Crystal & System & Method & Remark & Result \\
\hline
wurtzite GaN doped with 16.7% Gd on the cation sites & (0001) film at 0% biaxial strain, one quasi-random Ga40Gd8N48 cell & r2SCAN+rVV10 & not checked against measurements & lattice constant a 3.290 Å; c-axis lattice parameter 5.267 Å \\
polar orthorhombic (Pca2_1) Hf$_{0.5}$Zr$_{0.5}$O$_{2}$, Ge on 6.25% of cation sites, uncompensated O vacancies on 3.12% of O sites & stress-free, one quasi-random Hf15Zr15Ge2O62 cell & r2SCAN & not checked against measurements & lattice constant a 5.286 Å; b-axis length 5.040 Å; c-axis lattice parameter 5.106 Å \\
AlN (wurtzite), Si content 6.25% of cation sites, compensating cation vacancies 2.08% of cation sites & stress-free, one quasi-random Al44Si3N48 cell & r2SCAN+rVV10 & not checked against measurements & lattice constant a 3.095 Å; c-axis lattice parameter 4.966 Å \\
zinc- and zirconium-codoped wurtzite AlN, with 16.7% and 16.7% of cation sites occupied, respectively & (0001) film at +2% biaxial strain, one quasi-random Al32Zn8Zr8N48 cell & r2SCAN & not checked against measurements & lattice constant a 3.290 Å; c-axis lattice parameter 4.976 Å \\
cubic rocksalt (B1) ZnO with 4.17% magnesium substitution on the cation sublattice & stress-free, one quasi-random Zn46Mg2O48 cell & LDA & not checked against measurements & lattice constant a 4.210 Å \\
magnesium- and zirconium-codoped wurtzite AlN, with 8.33% and 8.33% of cation sites occupied, respectively & (0001) film at -3% biaxial strain, one quasi-random Al40Mg4Zr4N48 cell & PBEsol & not checked against measurements & lattice constant a 3.087 Å; c-axis lattice parameter 5.122 Å \\
layered hexagonal (held flat) ZnO with Mg on 50% of the cation sites & clamped to the wurtzite phase's (0001) plane at 0% biaxial strain, one quasi-random Zn24Mg24O48 cell & r2SCAN+rVV10 & not checked against measurements & lattice constant a 3.247 Å; c-axis lattice parameter 4.585 Å \\
AlN (wurtzite), Zr content 6.25% of cation sites, compensating cation vacancies 2.08% of cation sites & stress-free, one quasi-random Al44Zr3N48 cell & LDA & not checked against measurements & lattice constant a 3.134 Å; c-axis lattice parameter 4.920 Å \\